1. PdAg3 (Pm-3m): PET-OMAD-S (machine-learned potential) (remark: without LO-TO splitting) highest optical phonon frequency at Γ 190 1/cm
2. IrTiCu6 (P4/mmm): r2SCAN+SOC N(E) within ~0.2 eV of E_F 0.854 states/eV per atom